DFT results

| crystal | symmetry | system | method | remark | result |
|---|---|---|---|---|---|
| gaseous GeH3⁺ | - | singlet, cation of: germyl radical | ωB97X-D3(BJ) | - | harmonic frequency 1 of 6 (lowest to highest) 812 1/cm; harmonic frequency 2 of 6 (lowest to highest) 869 1/cm; harmonic frequency 3 of 6 (lowest to highest) 870 1/cm; harmonic frequency 4 of 6 (lowest to highest) 2253 1/cm; harmonic frequency 5 of 6 (lowest to highest) 2305 1/cm; harmonic frequency 6 of 6 (lowest to highest) 2305 1/cm |
| Ge(100)-(2×1) with 0.5 ML OH and 0.5 ML H (one of each on every dimer, OH all on one side of the row) | - | band of the wag of CH2 bonded to C and N (mixed with the umbrella of CH3 bonded to C; 3 modes per cell) at the reacting site after the step O-H* + Hf(NEtMe)4 → O-Hf(NEtMe)3* + HNEtMe, 1.3 nm² cell | DFT-PBEsol | the product may have lower forms | intensity-weighted mean harmonic frequency 1313 1/cm |
| hydroxylated m-HfO2(-111) (2.3 terminal OH and 2.3 μ-OH per nm²) | - | band of the bend of OH bonded to two Hf (the higher in wavenumber of 2 such; 2 modes per cell) at the reacting site before the step O-H* + Hf(OMe)4 → O-Hf(OMe)3* + MeOH, 1.3 nm² cell | DFT-PBEsol | such values missed their lab check in r2SCAN+rVV10 | intensity-weighted mean harmonic frequency 1139 1/cm |
| cubic Y2O3 | Ia-3 | Al on Y's site next to interstitial H, charge +1, C1 symmetry, local vibrational mode: the 3rd highest of 6, a bend or wag of H across its bond to O | HSE06 at r²SCAN's lattice | the structure may be metastable in r2SCAN | harm. freq. 850 1/cm |
| diamond cubic Si | - | complex of H in an interstitial position and a substitutional C impurity (H(i)–C(Si)), charge +1, C3v symmetry, local vibrational mode: the 2nd highest of 4, a bend or wag of H across its bond to C, 2-fold degenerate | RPBE at r²SCAN's lattice | - | harmonic mode frequency ω at a supercell size of 64 sites 868 1/cm |
| alpha-quartz SiO2 | P3221 | C on Si's site next to F on O's site, charge 0, C1 symmetry, local vibrational mode: the 3rd highest of 4, in a phonon gap | PBEsol at r²SCAN's lattice | its lab check passed, but had no case like this; may lie within the host's longitudinal optical band | harm. freq. 890 1/cm |
| monoclinic ZrO2 | P21/c | La on Zr's site next to interstitial H, charge -2, C1 symmetry, local vibrational mode: the 2nd highest of 3 | HSE06 at r²SCAN's lattice | - | harmonic mode frequency ω (72-site supercell, Brillouin zone sampled at one point) 1243 1/cm |
| 4H-SiC | P63mc | P on C's site next to interstitial N, 4H polytype, charge 0, C1 symmetry, further mode above the host's phonon bands: the only one, largest on a C with 4 Si as neighbours | DFT-r2SCAN | - | harm. freq. 992 1/cm |
| clean GaN(0001)-2×2 with Ga adatoms | - | band of the Ga-O stretch of OH bonded to Ga (one mode per cell) at the reacting site after the step H2O(g) → OH* + H* (at an adatom and the nearest rest atom (bare Ga and bare Ga)), 1.0 nm² cell | rev-vdW-DF2 | the product may have lower forms | harm. freq. 599 1/cm |
| clean Ru(0001) surface | - | band of the in-plane vibration of H bonded to three Ru (the higher in wavenumber of 2 such; one mode per cell) at the reacting site after the step H2O → OH* + H* (H2O dissociates at a bond to H), 1.0 nm² cell | DFT-PBEsol | such values missed their lab check in r2SCAN+rVV10; the product may have lower forms | harm. freq. 844 1/cm |
| rock-salt MgO | - | complex of a B-on-Mg substitution and a B-on-Mg substitution (B(Mg)–B(Mg)), charge 0, C2 symmetry, local vibrational mode: the 3rd highest of 6, shared by the defect's B and B | RPBE at r²SCAN's lattice | its lab check passed, but had no case like this; the structure may be metastable in r2SCAN | harm. freq. 820 1/cm |
| gaseous SF2Br⁺ | - | singlet, cation of: bromodifluorosulfur | ωB97X-D3(BJ) | - | harmonic frequency 1 of 6 (lowest to highest) 254 1/cm; harmonic frequency 2 of 6 (lowest to highest) 287 1/cm; harmonic frequency 3 of 6 (lowest to highest) 426 1/cm; harmonic frequency 4 of 6 (lowest to highest) 527 1/cm; harmonic frequency 5 of 6 (lowest to highest) 936 1/cm; harmonic frequency 6 of 6 (lowest to highest) 945 1/cm |
| NH2/NH-terminated β-Si3N4(0001) (6.0 NH2 nm⁻², 6.0 NH nm⁻²) | - | band of the O-C stretch of CH3 bonded to O (3 modes per cell) at the reacting site after the step N-H* + Hf(OMe)4 → N-Hf(OMe)3* + MeOH, 1.5 nm² cell | DFT-PBEsol | such values missed their lab check in r2SCAN+rVV10; the product may have lower forms | intensity-weighted mean harmonic frequency 1109 1/cm |
| HfZrO4 | Pc | La on Hf's site next to interstitial H, polar orthorhombic phase, Hf and Zr in alternate (001) planes, charge 0, C1 symmetry, local vibrational mode: the highest of 2, mainly a stretch of O-H | RPBE at r²SCAN's lattice | - | harm. freq. 3488 1/cm |
| gaseous Ir(O)H2⁻ | - | singlet, anion of: dihydridooxoiridium | ωB97X-D3(BJ) | - | harmonic frequency 1 of 6 (lowest to highest) 587 1/cm; harmonic frequency 2 of 6 (lowest to highest) 646 1/cm; harmonic frequency 3 of 6 (lowest to highest) 725 1/cm; harmonic frequency 4 of 6 (lowest to highest) 900 1/cm; harmonic frequency 5 of 6 (lowest to highest) 2172 1/cm; harmonic frequency 6 of 6 (lowest to highest) 2212 1/cm |
| hydroxylated cubic bixbyite In2O3(111) at a bridging OH coverage of 3.4 per nm² | - | band of the symmetric C-H stretch of CH3 bonded to Si (3 modes per cell) at the reacting site after the step O-H* + SiMe3(NMe2) → O-SiMe3* + HNMe2, 1.8 nm² cell | r²SCAN+rVV10 | such values missed their lab check in r2SCAN+rVV10; noisy force constants; the product may have lower forms | intensity-weighted mean harmonic frequency 2988 1/cm; Morse-estimated fundamental ν01 2859 1/cm; harmonic frequency of the deuterated isotopologue (D replacing H) 2147 1/cm |
| clean Si0.75Ge0.25(001)-2×1 | - | band of the Si-H stretch of SiH3 bonded to Si (one mode per cell) at the reacting site after the step SiH4(g) → SiH3* + H* (at the two atoms of one dimer (bare Si and bare Si)), 2.4 nm² cell | rev-vdW-DF2 | the product may have lower forms | harm. freq. 2136 1/cm |
| cubic GaAs | - | H in an interstitial position (H(i)), charge +1, C3v symmetry, local vibrational mode: the highest of 2, mainly a stretch of As-H | DFT-r2SCAN | rough, as the stretch pulls hard on its neighbours | harm. freq. 2106 1/cm; harmonic mode frequency ω (64-site supercell, Brillouin zone sampled at one point) 2113 1/cm; harmonic vibrational frequency of the deuterated defect (H → D) 1497 1/cm |
| HfSiO4 | I41/amd, tetragonal | complex of H in an interstitial position and a P-on-Si substitution (H(i)–P(Si)), charge 0, Cs symmetry, local vibrational mode: the 3rd highest of 6, a bend or wag of H across its bond to P | RPBE at r²SCAN's lattice | may lie within the host's longitudinal optical band | harm. freq. 1083 1/cm |
| gaseous TiOI2⁻ | - | doublet, anion of: diiodooxotitanium | ωB97X-D3(BJ) | - | harmonic frequency 1 of 6 (lowest to highest) 49 1/cm; harmonic frequency 2 of 6 (lowest to highest) 102 1/cm; harmonic frequency 3 of 6 (lowest to highest) 146 1/cm; harmonic frequency 4 of 6 (lowest to highest) 177 1/cm; harmonic frequency 5 of 6 (lowest to highest) 313 1/cm; harmonic frequency 6 of 6 (lowest to highest) 1033 1/cm |
| gaseous GeF2Cl | - | name: chlorodifluorogermyl radical | ωB97X-D3(BJ) | - | harmonic frequency 1 of 6 (lowest to highest) 162 1/cm; harmonic frequency 2 of 6 (lowest to highest) 203 1/cm; harmonic frequency 3 of 6 (lowest to highest) 244 1/cm; harmonic frequency 4 of 6 (lowest to highest) 435 1/cm; harmonic frequency 5 of 6 (lowest to highest) 709 1/cm; harmonic frequency 6 of 6 (lowest to highest) 720 1/cm |
| bare Mo(110) | - | band of the S-C stretch of CH2 bonded to C and S (mixed with the skeletal bend at Mo bonded to 10 Mo and S; one mode per cell) at the reacting site after the step EtSH → SEt* + H* (EtSH dissociates at a bond to H), 1.1 nm² cell | rev-vdW-DF2 | such values missed their lab check in r2SCAN+rVV10; the product may have lower forms | harm. freq. 580 1/cm |
| hydroxylated α-Al2O3(0001) (15.3 bridging OH/nm²) | - | band of the bend of OH bonded to two Al (the highest in wavenumber of 3 such; one mode per cell) at the reacting site after the step O-H* + SiMe3Cl → O-SiMe3* + HCl, 1.4 nm² cell | HSE06-D3(BJ) | such values missed their lab check in r2SCAN+rVV10; the product may have lower forms | harm. freq. 1054 1/cm |
| diamond(111), with one H on each top C atom | - | band of the umbrella of CH3 bonded to Si (mixed with the bend of CH bonded to three C; 2 modes per cell) at the reacting site after the step C-H* + SiMe3(NMe2) → C-SiMe3* + HNMe2, 0.9 nm² cell | r²SCAN+rVV10 | the product may have lower forms | intensity-weighted mean harmonic frequency 1269 1/cm; harmonic frequency of the deuterated isotopologue (D replacing H) 995 1/cm |
| gaseous GeO(OH)⁻ | - | singlet, anion of: hydroxooxogermanium | ωB97X-D3(BJ) | - | harmonic frequency 1 of 6 (lowest to highest) 259 1/cm; harmonic frequency 2 of 6 (lowest to highest) 511 1/cm; harmonic frequency 3 of 6 (lowest to highest) 544 1/cm; harmonic frequency 4 of 6 (lowest to highest) 864 1/cm; harmonic frequency 5 of 6 (lowest to highest) 893 1/cm; harmonic frequency 6 of 6 (lowest to highest) 3809 1/cm |
| (10-10) face of AlN whose topmost Al atoms each carry one NH2 and whose topmost N atoms each carry one H | - | band of the free N-H stretch of hydrogen-bonded NH2 bonded to Al (one mode per cell) at the reacting site after the step N-H* + HfCl4 → N-HfCl3* + HCl, 0.9 nm² cell | DFT-PBEsol | the product may have lower forms | harm. freq. 3479 1/cm |
| ZnGaInO4 | P2/m, monoclinic | complex of the O self-interstitial and an Al-on-Ga substitution (O(i)–Al(Ga)), Ga and Zn ordered in rows, charge +2, C1 symmetry, local vibrational mode: the highest of 5 | RPBE at r²SCAN's lattice | its lab check passed, but had no case like this | harm. freq. 850 1/cm |
| gaseous VH3⁺ | - | quartet, rearranged, cation of: vanadium trihydride | ωB97X-D3(BJ) | - | harmonic frequency 1 of 6 (lowest to highest) 391 1/cm; harmonic frequency 2 of 6 (lowest to highest) 392 1/cm; harmonic frequency 3 of 6 (lowest to highest) 666 1/cm; harmonic frequency 4 of 6 (lowest to highest) 1049 1/cm; harmonic frequency 5 of 6 (lowest to highest) 1855 1/cm; harmonic frequency 6 of 6 (lowest to highest) 4080 1/cm |